AlN(10-10), with one NH2 on each top Al and one H on each top N, band of the scissor of NH2 bonded to Al (2 modes per cell) at the reacting site before the step N-H* + SiMe3(NMe2) → N-SiMe3* + HNMe2, 0.9 nm² cell by rev-vdW-DF2 → harmonic band position averaged over modes with intensities as weights 1523 1/cm
2×1-reconstructed Ge(001), otherwise H-terminated, reaction SiH3* → SiH* + H2(g) (elimination from an adsorbed fragment; the group's H leaves with one of its own H atoms) at the two atoms of one dimer (Ge-SiH3 and Ge-H), periodic surface cell, 2.56 nm² by transition-state theory on RPBE//r2SCAN+rVV10 (remark: not checked against measurements) → log10 of the rate constant in s⁻¹ at 300 °C -4.5, log10 of the rate constant in s⁻¹ at 400 °C -1.8, log10 of the rate constant in s⁻¹ at 500 °C 0.2
elementary step cyclo[CCHCHCHCH]* + O* -> cyclo[CCCHCHCH]* + OH* on the Rh(211) surface by r2SCAN+rVV10//rev-vdW-DF2 (remark: not checked against measurements; the slab's lower magnetic state isn't used) → surface reaction energy ΔE, each adsorbate in its own cell 0.14 eV
an adlayer of Cp on Si-terminated C49-TiSi2(021) (axes a < c < b), 1.9 nm² cell by r2SCAN+rVV10//rev-vdW-DF2 (remark: not checked against measurements) → mean formation energy per adsorbate at 3.7 per nm², against CH$_{4}$(g) and H$_{2}$(g) 6.24 eV, mean formation energy per adsorbate at 4.2 per nm², against CH$_{4}$(g) and H$_{2}$(g) 6.31 eV, mean formation energy per adsorbate at 4.7 per nm², against CH$_{4}$(g) and H$_{2}$(g) 6.51 eV, mean formation energy per adsorbate at 5.3 per nm², against CH$_{4}$(g) and H$_{2}$(g) 6.66 eV
indium zinc oxide (amorphous, 1 In per 5 Zn), metal with a share of the trapped electrons at an O vacancy holding one H (charge -1; with two electrons trapped on metals) by r2SCAN ΔSCF (remark: not checked against measurements; a learned potential made the glass; without the cell's charged background, about 0.2 eV higher per unit of positive charge; most sites may ionize in a larger cell; most sites are probably less stable than at charge +1) → site-averaged Zn 2p CLS (6 Zn sites, site BE minus mean Zn BE in the defect-free film) 0.21 eV, lower end of the range of Zn 2p binding-energy shifts ΔE$_{b}$ at 6 Zn sites (zero at the Zn mean of the film without defects) -0.15 eV, maximum ΔE$_{B}$(Zn 2p) over 6 Zn-occupied sites, referenced to the mean for Zn in the defect-free film 0.61 eV
bare TiN(100), reaction Mo(NMe2)4 → C8H23MoN4* + H* (by C-H scission, on the surface's metal atoms; Mo(NMe2)4 = tetrakis(dimethylamido)molybdenum) at a full inhibitor layer of acetic acid (bound by AcOH → C2H3O2* + ½ H2; 5.6 per nm²), 1.78 nm² cell, gas at 10 Pa by transition-state theory on r2SCAN+rVV10 (remark: not checked against measurements; from a constrained structure, not a true saddle; with estimated vibrations) → log10 of the reaction probability per surface collision at 250 °C -38.0
aluminum arsenide, Si$_\text{i}$ center, defect charge +2, carrier-phonon scattering not included by HSE06 (partly with r2SCAN force constants) + T-matrix and Boltzmann transport (remark: the same calculation in r2SCAN missed its lab check on dopants that give free carriers; the defect's scattering is probably a little low) → phonon thermal conductivity at 300 K and a defect density of 1 × 10¹⁷ cm⁻³ 99.3 W/m-K, lattice thermal conductivity at 300 K for a defect concentration of 1 × 10¹⁸ cm⁻³ 93.4 W/m-K, phonon contribution to the thermal conductivity at 300 K with 1 × 10¹⁹ defects per cm³ 67.8 W/m-K, 300 K lattice thermal conductivity at a defect density of 1E20 cm-3 28.0 W/m-K, phonon thermal conductivity at 300 K and a defect density of 1 × 10²¹ cm⁻³ 9.94 W/m-K
reaction cyclo[CH(CH$_{2}$CH$_{3}$)CH$_{2}$CH$_{2}$CH$_{2}$CH$_{2}$]* → cyclo[C(CH$_{2}$CH$_{3}$)CH$_{2}$CH$_{2}$CH$_{2}$CH$_{2}$]* + H* on Si-terminated NiSi$_{2}$(111) by harmonic transition-state theory on optB88-vdW//rev-vdW-DF2 (remark: the same calculation in rev-vdW-DF2 missed its lab check on barriers) → log10 of the forward rate constant in s⁻¹ at 200 °C -4.2, log10 of the forward rate constant in s⁻¹ at 300 °C -1.4, log10 of the forward rate constant in s⁻¹ at 400 °C 0.7, log10 k$_{b}$ (s⁻¹ per site, unit coverages) at 300 °C -2.6, log10 of the probability of reaction per surface impingement from the gas at 300 °C -12.6
isolated slab with 6 metal-atom layers built from bulk P21/c Hf$_{0.5}$Zr$_{0.5}$O$_{2}$ in the (001) orientation, alternating planes of hafnium and zirconium, uptake of 2 HF per 27 Å² cell on each face by r2SCAN+rVV10 (remark: not checked against measurements; sensitive to the arrangement of H) → mean bond length of F bound to 1 cation (at the face with the higher vacuum level) 1.96 Å, mean Bader charge of F bound to 1 cation (at the face with the higher vacuum level) -0.73 e, mean cation–F bond length for 2-coordinate F on the higher-vacuum-level side 2.15 angstrom, average Bader charge of F bonded to 2 cations at the surface with the higher vacuum level -0.77 e, mean cation–O bond length for 3-coordinate O on the higher-vacuum-level side 2.09 angstrom, average Bader charge of O bonded to 3 cations at the surface with the higher vacuum level -1.30 e
otherwise hydrogen-terminated Si(001) 2x1 surface with rebonded SB-type steps, reaction Si2H6(g) → SiH3* + SiH3* (dissociative adsorption) at two neighbouring rebonded atoms at a step's foot (bare Si and bare Si), periodic surface cell, 4.73 nm² by transition-state theory on r2SCAN+rVV10 (remark: this method missed its lab check on barriers) → common logarithm of the barrier-crossing frequency per free site, in s⁻¹, from the gas at 1 Torr and 400 °C 2.6, common logarithm of the barrier-crossing frequency per free site, in s⁻¹, from the gas at 1 Torr and 600 °C 2.5, common logarithm of the barrier-crossing frequency per free site, in s⁻¹, from the gas at 1 Torr and 800 °C 2.6, common logarithm of the barrier-crossing frequency per free site, in s⁻¹, from the gas at 1 Torr and 1000 °C 2.6, log10 of the rate constant in s⁻¹ from the adsorbed state at 400 °C 9.9, log10 of the rate constant in s⁻¹ from the adsorbed state at 600 °C 10.3
HfO$_{2}$:Ta,N (Pbcn, Ta cation fraction 3.12%, N anion fraction 1.56%), fully relaxed, single Hf$_{31}$TaO$_{63}$N SQS by HSE06 on r2SCAN+rVV10 geometries (remark: not checked against measurements) → offset of the highest occupied level from that of the polar Pca2_1 phase, aligned at the anions -0.02 eV, CBM relative to the polar Pca21 phase's CBM, anion-aligned 0.22 eV
process Br$_{2}$ + InCl$_{2}$(AsH$_{2}$)(H$_{2}$O) → AsH$_{2}$Br + InBrCl$_{2}$(H$_{2}$O) in the aqueous phase, 1 molar in pure water, molecules treated as undissociated, explicit solvent omitted by ωB97M-V/SMD//B3LYP-D4 (remark: checked against only a few measurements) → G(products) − G(reactants) at 25 °C -188.9 kJ/mol, ΔE$_{elec}$ of reaction -188.9 kJ/mol
Si-substituted AlN in the zinc blende structure, 18.8% of cation sites, charge-balanced by empty cation sites (6.25% of cation sites), fully relaxed, single Al$_{36}$Si$_{9}$N$_{48}$ SQS by HSE06 on r2SCAN+rVV10 geometries (remark: not checked against measurements) → VBO vs. wurtzite phase, anion-site alignment 0.15 eV, shift of the conduction band minimum from its wurtzite-phase value, referenced to the anions -1.23 eV
isolated slab with 6 metal-atom layers built from bulk P21/c ZrO$_{2}$ in the ($\bar{1}$11) orientation, 2 H$_{2}$O(ads) per side per cell, cell area 44 Å² by r2SCAN+rVV10 (remark: the same calculation in HSE06 missed its lab check; sensitive to the arrangement of H; the k-mesh can miss a band edge) → ionisation energy from the bulk band edge (mean of both faces) 6.62 eV
indium zinc oxide (amorphous, 5 In per 1 Zn), In atom (bonded to 6 O; 3.76 Å from the defect) at an O vacancy holding two H (charge +2; as one H on metal and a hydroxyl; the missing O was bonded to 4 In and 1 Zn; nearest metals Zn at 2.0 Å, In at 2.3 Å, In at 2.6 Å, In at 2.7 Å and In at 2.8 Å) by DFT (r2SCAN) (remark: not checked against measurements; a learned potential made the glass; without the cell's charged background, about 0.2 eV higher per unit of positive charge; with the core hole its sign may differ) → In 1s BE shift (initial state only) vs. mean In BE of the defect-free film 0.73 eV, In 1s binding energy shift without final-state effects, relative to the same atom in the absence of the defect 0.01 eV
near-interface oxygen vacancy in a-Al$_{2}$O$_{3}$/a-InGa$_{3}$Zn$_{2}$O$_{8}$, within a-Al$_{2}$O$_{3}$, 3.1 Å beyond interface 2, first shell of 3 Al by HISS (remark: one site in one model; shallow levels aren't counted; a lower structure may be missing) → thermodynamically stable charge state for all Fermi levels in the gap of amorphous InGa$_{3}$Zn$_{2}$O$_{8}$ 2 e
surface-hydroxylated m-HfO$_{2}$($\bar{1}$11) (2.3 OH_t and 2.3 OH_br per nm²), C atom (in C2H5S; bonded to 2 H, C and S) of the adsorbed product of the step OH* + EtSH → SEt* + H2O, adsorbed at an areal density of 0.76/nm² by r2SCAN ΔSCF on r2SCAN+rVV10 geometries (remark: its lab check passed, but had no case like this; the product may have lower forms) → C 1s XPS peak position on a binding-energy scale zeroed at the adsorbate-free surface's vacuum level and calibrated with one measured line 289.70 eV
gas-phase reaction Cu(hfac)(vtms) → Cu(hfac) + vtms, hfac: hexafluoroacetylacetonate, vtms: vinyltrimethylsilane, SiC5H12 by optB88-vdW//PBE0-D3(BJ) (remark: not checked against measurements) → Δ$_{r}$H(298 K) 190.5 kJ/mol
In⁻ + H channel of DEA to gaseous InH by PBE0-D3(BJ)//ωB97X-D3(BJ) (remark: not checked against measurements; an atom's spin-orbit lowering may be too small) → thermochemical threshold E$_{th}$(0 K) 1.99 eV
formation of MoOCl$_{2}$* and NH* from MoO(NH)Cl$_{2}$* on the Mo/N-terminated (001) facet of β-phase Mo$_{2}$N by rev-vdW-DF2 (remark: this method missed its lab check) → E$_{TS}$ − E$_{IS}$, with the adsorbed reactant as initial state 1.41 eV
amorphous In-Ga-Zn-O (In:Ga:Zn = 1:3:2), O atom (bonded to 3 Ga; 2.78 Å from the defect) at an O vacancy holding one H (charge -1; as H on metal; the missing O was bonded to 3 Ga; nearest metals Ga at 1.6 Å, Ga at 1.8 Å, Ga at 2.1 Å, Ga at 3.4 Å and Ga at 3.6 Å) by HSE06 on r2SCAN geometries (remark: such values missed their lab check; a learned potential made the glass; metals trap two of the electrons, and in HSE06 such forms are almost never as stable as charge +1) → C_Q (e²qQ/h) of ¹⁷O 4.89 MHz
the aqueous cleavage of the Si-Si bond of SiF-Si under the dimer of a nine-atom cage cut from Si(100) and capped with H (a cluster model of silicon) by HF, 3 further explicit waters, etchant at 1 mol/L, an alternative to the lowest path found, associative path by r2SCAN-D4/SMD//B3LYP-D4 (remark: this method missed its lab check; the vibrations don't confirm a saddle) → Gibbs free energy barrier at 25 °C (largest rise from the reactants or any preceding minimum) 83.7 kJ/mol
Ru(0001) (clean surface), (ethylcyclopentadienyl)(pyrrolyl)ruthenium adsorbed on a full inhibitor layer of acetylacetone (enol) (bound by Hacac → C5H7O2* + ½ H2; 2.5 per nm²), simulation cell cross-section 1.57 nm² by r2SCAN+rVV10 (remark: not checked against measurements) → adsorption energy of the intact molecule, negative when bound -0.93 eV
gaseous Si(OMe)2(OAc), name: (acetato)dimethoxosilicon by ωB97M-V//ωB97X-D3(BJ) (remark: not checked against measurements) → adiabatic ionization energy 5.46 eV